Simulation summary

According to PBE+D3(BJ), the ordered Cd0.4Zn0.6S(11-20) surface (R3m) (3.9 Å film) has a conduction band minimum below the vacuum level of 3.5 eV.
At the DFT (PBE) level, the Na3As-type sodium phosphide(0001) surface (4.4 Å film) shows a surface energy γ of 0.3 J/m².
At the DFT (PBEsol) level, CsLuS2 (R-3m) shows a bulk modulus B of 47 GPa.
According to DFT (PBE), Cd2Sn2As3P (C2) has a G_VRH of 23.93 GPa, a polycrystalline Young's modulus (Hill) of 61.83 GPa, a max. Γ phonon freq. (computed cell) of 299.6 cm⁻¹, an energy of mixing ΔE_mix (reference states: CdSnAs2 and CdSnP2, both in space group I-42d) of 2.213 meV/atom, a polycrystalline Poisson's ratio ν (Hill average) of 0.292 and a longitudinal sound velocity v_l (polycrystalline) of 3.949 km s⁻¹.